First-principles data

DFT (PBE) run on In2O3 (space group Pbcn), (010) surface, 8.4 Å film finished: electron affinity (EA) = 6.0 eV [expt.: In2O3 (Ia-3): electron affinity 4.5 eV]
PBE+D3(BJ) run on 2H-molybdenum disulphide, As replacing S, 6.25% As doping finished: lattice parameter along the a axis = 3.164 Å, c-axis length = 11.90 Å, mean dopant-site bond length (CN = 3) = 2.526 Å, volume change per atom = -0.435 %